Simulation summary

ZrSi2(010)/NaNO3(10-14) interface | r2SCAN+rVV10 with HSE06 band edges (remark: this method failed a lab check: a barrier's change between two metals on one substrate) | Schottky barrier Φ_n 0.67 eV | Schottky barrier Φ_p 4.46 eV
cubic ZnS(110)/AgGaTe2(101) | r2SCAN+rVV10 with HSE06 band edges | valence band offset ΔE_v (positive if lower in AgGaTe2) -1.64 eV | conduction band offset ΔE_c (positive if lower in AgGaTe2) 0.71 eV
MgSe(100) with an Y2BiO2(001) overlayer | r2SCAN+rVV10 (remark: this method failed a lab check: work of separation) | ideal work of separation (W_sep) 1.17 J m⁻²
GaS(0001) with a TbZn(110) overlayer | r2SCAN+rVV10 | d_min (film–substrate) 2.32 Å | dipole potential step across the interface -0.96 eV
Zr3Cu4Si2 on β-Ga2O3(100) | r2SCAN with HSE06 band edges (remark: this method failed its lab check) | Schottky barrier Φ_n 0.10 eV | Schottky barrier Φ_p 4.08 eV
Ta3N5(011) (pseudobrookite structure)–Co(0001) interface | r2SCAN+rVV10 | separation between the metal and substrate slabs 1.11 Å
La2Si2O7(011)/Ge(110) | r2SCAN+rVV10 with HSE06 band edges | valence band offset ΔE_v (positive if lower in Ge) -3.18 eV | conduction band offset ΔE_c (positive if lower in Ge) 3.09 eV
MgTe/Hg0.5625Cd0.1875Mg0.25Te on CdTe(001) | HSE06 + spin-orbit coupling | conduction band offset ΔE_c (positive if lower in MgTe) -1.472 eV | valence band offset ΔE_v (positive if lower in Hg0.5625Cd0.1875Mg0.25Te) -0.780 eV | computed bandgap of MgTe 2.935 eV | computed bandgap of Hg0.5625Cd0.1875Mg0.25Te 0.682 eV
Cu2WS4(001) with a PdAs2(100) overlayer | r2SCAN+rVV10 | d_min (film–substrate) 2.72 Å | dipole potential step across the interface 0.24 eV
crystalline RhRu–amorphous Al2O3 interface | DFT-r2SCAN (remark: a learned potential made the glass) | Φ_m,vac (separated metal slab) 5.102 eV | unrelaxed W_sep 1.386 J m⁻²
Ba3P4(100) with a Cu3Au(110) overlayer | r2SCAN+rVV10 (remark: this method failed a lab check: work of separation) | ideal work of separation (W_sep) 1.65 J m⁻²
LaPO4(001) (monazite structure)–Au(111) interface | r2SCAN+rVV10 (remark: this method failed a lab check: a work of adhesion's change between two substrates) | separation work 0.56 J m⁻² | W_ad (capped at 2γ_metal) 0.56 J m⁻² | contact angle θ 123 °
largely disordered Tl3Ti–amorphous HfO2 interface, with 7 interfacial O atoms per nm² | DFT-r2SCAN (remark: a learned potential made the glass; this method failed its lab check) | gate electrode EWF 4.389 eV
IrO2/AlN(0001) metal-semiconductor junction | DFT-r2SCAN | interfacial energy -3.99 J m⁻²
ZrB2(0001) film on GaN(0001) substrate, Zn on the Ga site at the interface, 2.85×10¹⁴ atoms/cm² | DFT-HSE06 (remark: the cell has a built-in field; a lone dopant may differ; an idealized interface; the same calculation in r2SCAN failed its lab check on Si and Ge) | n-type SBH 1.62 eV | SBH for holes 1.58 eV
ScGe/CdSe(10-10) metal-semiconductor junction | r2SCAN with HSE06 band edges (remark: this method failed its lab check) | Schottky barrier Φ_n -0.32 eV | Schottky barrier Φ_p 1.73 eV
LaIr5/GaAs(110) metal-semiconductor junction | r2SCAN with HSE06 band edges (remark: this method failed its lab check) | Schottky barrier Φ_n 0.56 eV | Schottky barrier Φ_p 0.67 eV
In0.75Al0.25P/In0.5625Ga0.4375As0.125P0.875 on In0.75Al0.25P(001) | HSE06 + spin-orbit coupling | conduction band offset ΔE_c (positive if lower in In0.75Al0.25P) -0.187 eV | valence band offset ΔE_v (positive if lower in In0.5625Ga0.4375As0.125P0.875) -0.262 eV | computed bandgap of In0.75Al0.25P 1.963 eV | computed bandgap of In0.5625Ga0.4375As0.125P0.875 1.514 eV
P21/m MoTe2(001) on I41/amd ZrSiO4(100) | r2SCAN+rVV10 (remark: this method failed a lab check: work of separation) | ideal work of separation (W_sep) 0.32 J m⁻²
ScGa3/AlGaN2(0001) metal-semiconductor junction | DFT-r2SCAN | interfacial energy 0.50 J m⁻²
F-43m CuBr(100) on Cmc21 SrBi2Ta2O9(100) | r2SCAN+rVV10 | d_min (film–substrate) 1.94 Å | dipole potential step across the interface 0.41 eV
Na_i at the Si0.75Ge0.25/Si(001) heterointerface, 0.84×10¹⁴ atoms/cm² | DFT-r2SCAN (remark: the alloy is an ordered stand-in) | E(impurity at interface) − E(impurity in bulk Si) -0.17 eV | ΔE_seg (Si0.75Ge0.25 bulk → interface) 0.02 eV
MoN-ended MoN(11−20) (δ-MoN structure)–Sn(100) interface | r2SCAN+rVV10 | separation work 2.20 J m⁻² | W_ad (capped at 2γ_metal) 1.19 J m⁻² | contact angle θ 0 ° | separation between the metal and substrate slabs 2.05 Å
Sr5Si3 on Si(110) | r2SCAN with HSE06 band edges | Schottky barrier Φ_n 0.45 eV | Schottky barrier Φ_p 0.67 eV